DFT results

zinc-blende GaSb (F-43m), interstitial Ru by r²SCAN+rVV10 (remark: the spin is unsure; a lower state may be missing) → no. of unpaired e⁻ (charge 0) 2, on-site magnetic moment of Ru in the 0 charge state, integrated over the PAW sphere 1.53 μ_B
ferroelectric orthorhombic zirconium oxide, Mo substituting for Zr (Mo_Zr) by r2SCAN (remark: the spin is unsure) → no. of unpaired e⁻ (charge +2) 0.0, no. of unpaired e⁻ (charge +1) 1, no. of unpaired e⁻ (charge 0) 2, no. of unpaired e⁻ (charge -1) 3, no. of unpaired e⁻ (charge -2) 2, no. of unpaired e⁻ (charge -3) 1
sinoite (disilicon dinitride oxide), Sr substituting for Si (Sr_Si) by r2SCAN → no. of unpaired e⁻ (charge +2) 0.0, no. of unpaired e⁻ (charge -1) 1, no. of unpaired e⁻ (charge -2) 0.0
α-trisilicon tetranitride (No. 159), Se substituting for N (Se_N), Wyckoff position 6c, coordinated by 3 Si at an average distance of 1.73 Å by r2SCAN → no. of unpaired e⁻ (charge +1) 0.0, no. of unpaired e⁻ (charge -1) 0.0, no. of unpaired e⁻ (charge -2) 1, no. of unpaired e⁻ (charge -3) 0.0, on-site magnetic moment of Se in the -2 charge state, integrated over the PAW sphere 0.10 μ_B
hexagonal lanthanum(III) oxide (No. 164), Pd substituting for La (Pd_La) by r2SCAN (remark: the spin is unsure) → no. of unpaired e⁻ (charge +2) 1, no. of unpaired e⁻ (charge +1) 0.0, no. of unpaired e⁻ (charge -1) 0.0, no. of unpaired e⁻ (charge -3) 0.0, on-site magnetic moment of Pd in the +2 charge state, integrated over the PAW sphere 0.47 μ_B
3C-carborundum, Sc substituting for C (Sc_C) by r2SCAN → no. of unpaired e⁻ (charge +4) 1, no. of unpaired e⁻ (charge +3) 0.0, no. of unpaired e⁻ (charge +2) 1, no. of unpaired e⁻ (charge +1) 0.0, on-site magnetic moment of Sc in the +4 charge state, integrated over the PAW sphere 0.31 μ_B, on-site magnetic moment of Sc in the +2 charge state, integrated over the PAW sphere 0.19 μ_B
zincblende GeSi (No. 216), interstitial Au (Auᵢ) by r2SCAN (remark: the spin is unsure; a lower state may be missing) → no. of unpaired e⁻ (charge +1) 0.0, no. of unpaired e⁻ (charge 0) 1, on-site magnetic moment of Au in the 0 charge state, integrated over the PAW sphere 0.13 μ_B
α-Ga2O3 (R-3c), Pd on Ga's site by r2SCAN (remark: the spin is unsure) → no. of unpaired e⁻ (charge +1) 0.0, no. of unpaired e⁻ (charge 0) 1, no. of unpaired e⁻ (charge -1) 2, on-site magnetic moment of Pd in the 0 charge state, integrated over the PAW sphere 0.61 μ_B, on-site magnetic moment of Pd in the -1 charge state, integrated over the PAW sphere 1.35 μ_B
C (Fd-3m), Ni on C's site by r2SCAN → no. of unpaired e⁻ (charge +2) 0.0, no. of unpaired e⁻ (charge +1) 1, no. of unpaired e⁻ (charge -1) 3, no. of unpaired e⁻ (charge -2) 2, on-site magnetic moment of Ni in the +1 charge state, integrated over the PAW sphere 0.39 μ_B, on-site magnetic moment of Ni in the -1 charge state, integrated over the PAW sphere 1.40 μ_B
beta-MoSi2 (P6222), interstitial Mg by r2SCAN (remark: a lower state may be missing; the guest may have taken a host atom's site) → no. of unpaired e⁻ (charge 0) 0.0
zincblende indium(III) arsenide, Bi substituting for In (Bi_In) by r²SCAN+rVV10 (remark: a lower state may be missing) → no. of unpaired e⁻ (charge +2) 0.0, no. of unpaired e⁻ (charge +1) 1, on-site magnetic moment of Bi in the +1 charge state, integrated over the PAW sphere 0.00 μ_B
zincblende aluminium phosphide, C substituting for Al (C_Al) by r2SCAN → no. of unpaired e⁻ (charge +1) 0.0, no. of unpaired e⁻ (charge 0) 1
HfSiO4 (I41/amd), Zr on Hf's site by r2SCAN → no. of unpaired e⁻ (charge 0) 0.0, no. of unpaired e⁻ (charge -1) 1, on-site magnetic moment of Zr in the -1 charge state, integrated over the PAW sphere 0.65 μ_B
Al₃YN₄ (No. 8), interstitial F (Fᵢ), alloy with an ordered atomic arrangement by r2SCAN (remark: the spin is unsure; a lower state may be missing; the guest may have taken a host atom's site) → no. of unpaired e⁻ (charge +2) 1, no. of unpaired e⁻ (charge +1) 0.0, on-site magnetic moment of F in the +2 charge state, integrated over the PAW sphere 0.00 μ_B
zincblende boron monophosphide (No. 216), O substituting for P (O_P) by r2SCAN → no. of unpaired e⁻ (charge +1) 0.0, no. of unpaired e⁻ (charge 0) 1, on-site magnetic moment of O in the 0 charge state, integrated over the PAW sphere 0.04 μ_B
alpha-SnO (P4/nmm), Cu on Sn's site by r²SCAN+rVV10 → no. of unpaired e⁻ (charge 0) 1
GeSi₃ (No. 115), Co substituting for Ge (Co_Ge), alloy with an ordered atomic arrangement by r2SCAN → no. of unpaired e⁻ (charge +1) 0.0, no. of unpaired e⁻ (charge 0) 1, on-site magnetic moment of Co in the 0 charge state, integrated over the PAW sphere 0.78 μ_B
2H-MoSe2 (P63/mmc), interstitial Ni by r²SCAN+rVV10 (remark: a lower state may be missing) → no. of unpaired e⁻ (charge +1) 1, no. of unpaired e⁻ (charge 0) 0.0, on-site magnetic moment of Ni in the +1 charge state, integrated over the PAW sphere 0.39 μ_B
quartz (silicon dioxide) (No. 154), interstitial Ag (Agᵢ) by r2SCAN (remark: the spin is unsure; a lower state may be missing) → no. of unpaired e⁻ (charge +2) 1, no. of unpaired e⁻ (charge +1) 0.0, no. of unpaired e⁻ (charge -1) 0.0, on-site magnetic moment of Ag in the +2 charge state, integrated over the PAW sphere 0.46 μ_B
YAG (Y3Al5O12) (Ia-3d), Ga on Y's site by r2SCAN → no. of unpaired e⁻ (charge +1) 1, no. of unpaired e⁻ (charge 0) 0.0, no. of unpaired e⁻ (charge -2) 0.0
InAl7N8 (Cm), Zr on In's site, an ordered alloy by r2SCAN → no. of unpaired e⁻ (charge +1) 0.0, no. of unpaired e⁻ (charge 0) 1
zinc-blende InP (F-43m), Sn on P's site by r²SCAN+rVV10 (remark: the spin is unsure) → no. of unpaired e⁻ (charge 0) 1, no. of unpaired e⁻ (charge -1) 0.0
hexagonal boron nitride, K substituting for B (K_B) by r²SCAN+rVV10 (remark: the spin is unsure) → no. of unpaired e⁻ (charge 0) 2, no. of unpaired e⁻ (charge -1) 1, no. of unpaired e⁻ (charge -2) 0.0
MgO (magnesia) (No. 225), Cr substituting for Mg (Cr_Mg) by r2SCAN → no. of unpaired e⁻ (charge +3) 1, no. of unpaired e⁻ (charge +2) 2, no. of unpaired e⁻ (charge +1) 3, no. of unpaired e⁻ (charge 0) 4, on-site magnetic moment of Cr in the +3 charge state, integrated over the PAW sphere 1.20 μ_B, on-site magnetic moment of Cr in the +2 charge state, integrated over the PAW sphere 1.88 μ_B
CuAu-ordered AlGaAs₂ (No. 115), P substituting for Ga (P_Ga), alloy with an ordered atomic arrangement by r2SCAN → no. of unpaired e⁻ (charge +2) 0.0, no. of unpaired e⁻ (charge +1) 1, no. of unpaired e⁻ (charge 0) 0.0, no. of unpaired e⁻ (charge -1) 1, on-site magnetic moment of P in the +1 charge state, integrated over the PAW sphere 0.10 μ_B, on-site magnetic moment of P in the -1 charge state, integrated over the PAW sphere 0.19 μ_B
zincblende aluminium arsenide, interstitial Ti (Tiᵢ) by r2SCAN (remark: the spin is unsure; a lower state may be missing) → no. of unpaired e⁻ (charge +2) 2, no. of unpaired e⁻ (charge +1) 3, on-site magnetic moment of Ti in the +2 charge state, integrated over the PAW sphere 1.44 μ_B, on-site magnetic moment of Ti in the +1 charge state, integrated over the PAW sphere 1.85 μ_B
molybdenite (molybdenum(IV) sulfide) (No. 194), Si substituting for Mo (Si_Mo) by r²SCAN+rVV10 (remark: the spin is unsure) → no. of unpaired e⁻ (charge -1) 1, no. of unpaired e⁻ (charge -2) 0.0, on-site magnetic moment of Si in the -1 charge state, integrated over the PAW sphere 0.01 μ_B
HfZrO₄ (hafnium zirconate) (No. 4), Ta substituting for Hf (Ta_Hf), alloy with an ordered atomic arrangement by r2SCAN (remark: the spin is unsure) → no. of unpaired e⁻ (charge +1) 0.0, no. of unpaired e⁻ (charge 0) 1, no. of unpaired e⁻ (charge -1) 2, no. of unpaired e⁻ (charge -2) 1, no. of unpaired e⁻ (charge -3) 0.0, on-site magnetic moment of Ta in the 0 charge state, integrated over the PAW sphere 0.59 μ_B
baddeleyite-type hafnium dioxide, Nb substituting for Hf (Nb_Hf) by r2SCAN (remark: the spin is unsure) → no. of unpaired e⁻ (charge +1) 0.0, no. of unpaired e⁻ (charge 0) 1, no. of unpaired e⁻ (charge -1) 2, no. of unpaired e⁻ (charge -2) 1, on-site magnetic moment of Nb in the 0 charge state, integrated over the PAW sphere 0.75 μ_B, on-site magnetic moment of Nb in the -1 charge state, integrated over the PAW sphere 1.40 μ_B
sellaite (magnesium difluoride), interstitial C (Cᵢ) by r2SCAN (remark: the spin is unsure; a lower state may be missing) → no. of unpaired e⁻ (charge +4) 0.0, no. of unpaired e⁻ (charge +2) 0.0, no. of unpaired e⁻ (charge 0) 2, no. of unpaired e⁻ (charge -1) 1, on-site magnetic moment of C in the 0 charge state, integrated over the PAW sphere 0.85 μ_B, on-site magnetic moment of C in the -1 charge state, integrated over the PAW sphere 0.41 μ_B
cubic Y2O3 (Ia-3), K on Y's site, on the 8a site with 6 O neighbours at a mean 2.28 Å by r2SCAN → no. of unpaired e⁻ (charge -1) 1, no. of unpaired e⁻ (charge -2) 0.0
cubic gallium(III) arsenide, C substituting for Ga (C_Ga) by r2SCAN → no. of unpaired e⁻ (charge +1) 0.0, no. of unpaired e⁻ (charge 0) 1, no. of unpaired e⁻ (charge -1) 0.0, on-site magnetic moment of C in the 0 charge state, integrated over the PAW sphere 0.16 μ_B